First-principles data

Task: estimate the DFT-r2SCAN result for an As_S center (next to 3 Ta) in TaMoS₄ (No. 187) (25% As doping, -1.2% biaxial strain in the (0001) plane) (remark: doubtful).
Answer: density of states within about 0.4 eV of the Fermi level 0.303 states/eV per atom